With DFT-PBEsol, we obtain for tetragonal Zr₄NiN₅ in I4/m a V/N of 11 Å³ per atom.